When ZnCsAs (P-6m2) is calculated with DFT (r2SCAN), the directionally averaged hole effective mass (harmonic mean) is 0.182 m0.
When ScYSe₂O₆F₂ (Pm) is calculated with OFR2 (remark: doubtful), the directionally averaged hole effective mass (harmonic mean) is 2.102 m0.
When Zn₃PbSeTe₃ (Pmm2) is calculated with DFT (r2SCAN), the directionally averaged hole effective mass (harmonic mean) is 0.589 m0.
When Cs₃OI (Pm-3m) is calculated with N12, the directionally averaged hole effective mass (harmonic mean) is 0.979 m0, the Voigt–Reuss–Hill shear modulus is 8.87 GPa, the isotropic Young's modulus in the Voigt–Reuss–Hill (VRH) scheme is 22.12 GPa, the C11 is 28.45 GPa and the C12 is 7.62 GPa.
We ran vdW-DF on Mg₂CdSeTe₂ (C222) and found that its directionally averaged hole effective mass (harmonic mean) is 0.669 m0.
When CdHg2Se2Te (Imm2) is calculated with MGGAC, the directionally averaged hole effective mass (harmonic mean) is 0.188 m0.
When Mg₄GeS₅ (I4) is calculated with DFT (r2SCAN), the directionally averaged hole effective mass (harmonic mean) is 0.293 m0, the Voigt–Reuss–Hill shear modulus is 51.08 GPa, the isotropic Young's modulus in the Voigt–Reuss–Hill (VRH) scheme is 124.2 GPa, the C11 is 148.3 GPa and the C12 is 41.75 GPa.
We ran TM on BeK₂Rb₂AsP (R3m) and found that its directionally averaged hole effective mass (harmonic mean) is 1.807 m0 and its excess enthalpy over a mechanical mixture of R-3m Rb₂K₂BeAs₂ and R-3m Rb₂K₂BeP₂ is 0.411 meV atom⁻¹.
We ran WC on AuCaBaP (F-43m) and found that its directionally averaged hole effective mass (harmonic mean) is 0.246 m0, its Voigt–Reuss–Hill shear modulus is 18.38 GPa, its isotropic Young's modulus in the Voigt–Reuss–Hill (VRH) scheme is 49.18 GPa, its C11 is 101.2 GPa and its C12 is 25.45 GPa.
We ran DFT (r2SCAN) on Sr₂SbBr (P4/mmm) and found that its directionally averaged hole effective mass (harmonic mean) is 0.164 m0.
When GaCdSbSe (R3m) is calculated with DFT (r2SCAN), the directionally averaged hole effective mass (harmonic mean) is 0.097 m0.
When MnCdSe₂ (Pmm2) is calculated with DFT (r2SCAN) (remark: not the ground state), the directionally averaged hole effective mass (harmonic mean) is 0.252 m0 and the maximum local spin moment is 4.525 Bohr magnetons.